DFT results

Compound; Theory; Spin moment of Ce [μB]
MgCu2-type Pt2Ce; B3LYP; 1.02